DFT results

Task: estimate the PBE+D3(BJ) result for rhombohedral SbBN2 (space group R3).
Answer: me* 1.24 m_e

Task: estimate the AM05 result for monoclinic NaKH4N2 (space group Pm).
Answer: me* 0.42 m_e

Task: estimate the PBEsol result for monoclinic ordered Sc0.125Al0.875N (space group Cm).
Answer: me* 0.31 m_e

Q: What does mBJ give for orthorhombic AlScYN3 (space group Imm2) (+3.6% equibiaxial strain in (001)) (remark: doubtful)?
A: The me* is 0.44 m_e.

Task: estimate the r2SCAN result for monoclinic Ti2SiO6 (space group C2) (remark: doubtful).
Answer: me* 1.77 m_e

Q: What does GLLB-SC give for natrite (sodium carbonate) (+2% equibiaxial strain in (010))?
A: The me* is 0.68 m_e.

Task: estimate the r²SCAN+rVV10 result for LaLuAl2O6 (space group P4/mmm).
Answer: me* 0.51 m_e

Q: What does revPBE+D3(BJ) give for trigonal Zn5CaO6 (space group P3m1)?
A: The me* is 0.22 m_e.

Q: What does revTPSS give for cubic HfSr2GeO6 (space group Fm-3m)?
A: The me* is 0.36 m_e.

Task: estimate the PBE result for trigonal Al2BiLaO6 (space group P-3m1).
Answer: me* 0.47 m_e

Q: What does PBEsol give for orthorhombic TiZrHf2O8 (space group C222) (+3% equibiaxial strain in (001)) (remark: doubtful)?
A: The me* is 0.94 m_e.

Task: estimate the GFN1-xTB (tight binding) result for monoclinic PbSi2N4 (space group Cc).
Answer: me* 0.48 m_e

Q: What does r²SCAN+rVV10 give for trigonal TiHf2O6 (space group P-3m1) (at the lattice parameters of Hf2ZrO6)?
A: The me* is 2.57 m_e.

Task: estimate the PBEsol result for hexagonal Sr5As3H (space group P6_3/mcm) (remark: doubtful).
Answer: me* 0.43 m_e

Q: What does TASK give for trigonal MgPbSe2 (space group P3m1) (at the lattice parameters of PbCdSe2)?
A: The me* is 0.56 m_e.

Task: estimate the r2SCAN result for In2GaAlO6 (space group R3).
Answer: me* 0.25 m_e